{"formula": "half-Heusler NiMnAs", "xc": "DFT-r2SCAN", "ΔH_f [eV atom⁻¹]": -0.41}
{"formula": "Ga3ZnCu", "sg": "C2/m", "xc": "DFT-r2SCAN", "first-neighbor distance r(Cu–Ga) [Å]": 2.45, "first-neighbor distance r(Cu–Zn) [Å]": 2.47}